Computed values

ordered In<sub>0.5</sub>Ga<sub>0.5</sub>N (No. 115) (+1% biaxial strain in the (001) plane, other dimensions held) was studied in GFN1-xTB (tight binding) (remark: without LO-TO splitting), where its highest Γ-point phonon frequency equals 426 cm^-1. Co3 Pd1 (No. 44) (spins ferromagnetic) was studied in LAK, where its net magnetic moment μ equals 1.50 μ_B/atom. Si (No. 96) was studied in r2SCAN meta-GGA, where its calculated band gap equals 1.42 eV. Measurements on Si (Fd-3m) find a band gap of 1.1 eV (bulk). Within DFT (PBEsol), Mn (No. 229) (at 6 GPa) (remark: doubtful) is found to have a net magnetic moment μ of 0.60 μ_B/atom.